Computed values

Calculations on the Ni interstitial (Ni_i) in zinc-blende ZnSe with DFT (r2SCAN) yield a closest nickel–selenium distance, charge state +2 of 2.42 angstrom and a closest nickel–selenium distance, charge state +1 of 2.34 angstrom.